Ca2ZnSnO5 [Cmc21]
functional: DFT-r2SCAN
average net Bader charge per Ca atom: 1.57 e
average net Bader charge per Zn atom: 1.27 e
average net Bader charge per Sn atom: 2.47 e
average net Bader charge per O atom: -1.38 e